Simulation summary

r2SCAN on r2SCAN+rVV10 geometries run on amorphous ZrO2, reaction Zr-O + H2S → Zr-SH + H-O of one molecule with one Zr-O bond, at one 2.01 Å bond picked for a low transition state, with the attacked Zr bonded to 6 O, and the leaving O to 3 Zr at angles of 99° and 151° to the bond (remark: not checked against measurements; a learned potential made the glass; other bonds change too; the search is unsure in glasses with a metal) finished: energy of the molecular precursor state relative to the gas-phase molecule plus the empty glass = 1.59 eV
r2SCAN on r2SCAN+rVV10 geometries run on BPSG oxide with atomic ratios B/Si = 3/14 and P/Si = 2/14 (simulation cell Si28B6P4O75), reaction P=O + H2 → P(H)-OH of one molecule with one P=O bond, at one 1.46 Å bond picked for a low transition state, with the attacked P bonded to O at 1.46, O at 1.55, O at 1.57 and O at 1.57 Å, and the double bond's O to 1 P (remark: not checked against measurements; the glass is a bond-switching model) finished: energy of the molecular precursor state relative to the gas-phase molecule plus the empty glass = 0.31 eV
rev-vdW-DF2 on r2SCAN+rVV10 geometries run on porous organosilicate glass (SiCOH) with two methyl groups to three Si (modelled as Si27C18O45H54), reaction Si-O + H2S → Si-SH + H-O of one molecule with one Si-O bond, at one 1.61 Å bond picked for a low transition state, with the attacked Si bonded to 4 O, and the leaving O to 2 Si at an angle of 146° to the bond (remark: not checked against measurements; the glass is a bond-switching model) finished: energy of the molecular precursor state relative to the gas-phase molecule plus the empty glass = -0.37 eV
rev-vdW-DF2 on r2SCAN+rVV10 geometries run on glassy TeO2, reaction Te-O + H2O → Te-OH + H-O of one molecule with one Te-O bond, attack on the Te of an TeO4 unit at one 2.11 Å bond chosen for a low saddle point, leaving O shared by 2 Te with a bridging angle of 125° (remark: not checked against measurements; a learned potential made the glass) finished: energy of the molecular precursor state relative to the gas-phase molecule plus the empty glass = -0.53 eV
PBE0-D3(BJ) on r2SCAN+rVV10 geometries run on Si30C10O55H30 model of organosilicate glass (SiCOH) with a methyl-to-silicon ratio of 1:3, reaction Si-CH3 + HBr → Si-Br + CH4 of one molecule with one Si-CH3 bond, one representative site, d(Si–C) = 1.83 Å, attacked Si bound to 3 O + 1 C, leaving C to 3 H + 1 Si, ∠Si–C–X = 110°, 110°, 112° (remark: not checked against measurements; the glass is a bond-switching model) finished: energy of the molecular precursor state relative to the gas-phase molecule plus the empty glass = 0.07 eV
r2SCAN+rVV10 run on hydrogenated amorphous silicon, with 10% H (modelled as H12Si108), reaction Si-H + CH3OH → Si-OCH3 + H2 of one molecule with one Si-H bond, at one 1.5 Å bond picked as typical, with the attacked Si bonded to H at 1.50, Si at 2.38, Si at 2.39 and Si at 2.41 Å, and the leaving H to 1 Si (remark: not checked against measurements; a learned potential made the glass; some cells of the glass have a lower form) finished: energy of the molecular precursor state relative to the gas-phase molecule plus the empty glass = -0.19 eV
PBE0-D3(BJ) on r2SCAN+rVV10 geometries run on glassy HfSiO4, reaction Si-O + NH3 → Si-NH2 + H-O of one molecule with one Si-O bond, representative scissile bond of 1.62 Å, attacked Si center 4-fold coordinated by O, departing O 2-fold by Si with a bond angle of 138° (remark: not checked against measurements; a learned potential made the glass; other bonds change too; the search is unsure in glasses with a metal) finished: energy of the molecular precursor state relative to the gas-phase molecule plus the empty glass = -0.19 eV
r2SCAN on r2SCAN+rVV10 geometries run on phosphosilicate glass (P/Si molar ratio 0.125, simulated as Si32P4O74), reaction P-O + CH3OH → P-OCH3 + H-O of one molecule with one P-O bond, for one 1.58 Å P–O bond chosen for a low-energy transition state, attacked P bonded to 4 O, leaving O bonded to 1 P and 1 Si with a bond angle of 137° (remark: not checked against measurements; the glass is a bond-switching model) finished: energy of the molecular precursor state relative to the gas-phase molecule plus the empty glass = -0.27 eV